First-principles data

K₂C₂O₄ (space group Pbam) by an NMR calculation (GIPAW in r2SCAN-L, calibrated on measured shifts) => mean shift of ¹³C 168.1 ppm